Calculated properties

formula & symmetry & functional & result \\
\hline
V$_2$Ir$_3$Hg & P4/mmm & DFT-r2SCAN & density 16.23 g/cm³; mean distance to the nearest neighbour 2.613 Å; lattice constant a 2.835 Å; lattice constant c 11.19 Å; mean distance from the Hg site to its 12 nearest neighbours 2.953 Å \\
Cd$_2$Zn$_2$S$_3$Se & P3m1 & DFT-PBEsol & density 4.840 g/cm³; mean distance to the nearest neighbour 2.388 Å; lattice constant a 3.994 Å; lattice constant c 13.18 Å; mean distance from the Cd site to its 4 nearest neighbours 2.514 Å \\
Ta$_2$Se$_8$ICl & P1 & rev-vdW-DF2 & density 6.260 g/cm³; mean distance to the nearest neighbour 2.583 Å; lattice constant a 6.422 Å; lattice constant b 7.165 Å; lattice constant c 7.715 Å; mean distance from the Se site to its first shell of neighbours 2.643 Å \\
ZrRu$_7$ & Fm$\bar{3}$m & DFT-r2SCAN & density 11.54 g/cm³; mean distance to the nearest neighbour 2.729 Å; lattice constant a 7.718 Å; mean distance from the Ru site to its 12 nearest neighbours 2.729 Å \\
Ac2Lu4O8IBr & I4/mmm & DFT-r2SCAN & density 8.178 g/cm³; mean distance to the nearest neighbour 2.399 Å; lattice constant a 5.657 Å; lattice constant c 18.89 Å; mean distance from the Lu site to its 4 nearest neighbours 2.165 Å \\
ZrTeClI & R3m & r²SCAN+D3(BJ) & density 5.178 g/cm³; mean distance to the nearest neighbour 2.870 Å; lattice constant a 4.400 Å; lattice constant c 21.87 Å; mean distance from the Cl site to its 3 nearest neighbours 2.544 Å \\
Ag4Sb & C2/m & DFT-r2SCAN & density 9.675 g/cm³; mean distance to the nearest neighbour 2.916 Å; lattice constant a 9.392 Å; lattice constant b 4.237 Å; lattice constant c 6.661 Å; β of the conventional cell 134.2 ° \\
CaNb$_2$O$_5$ & Pmmn & DFT-r2SCAN & density 4.622 g/cm³; mean distance to the nearest neighbour 1.958 Å; lattice constant a 3.669 Å; lattice constant b 12.22 Å; lattice constant c 4.902 Å; mean distance from the Nb site to its first shell of neighbours 1.799 Å \\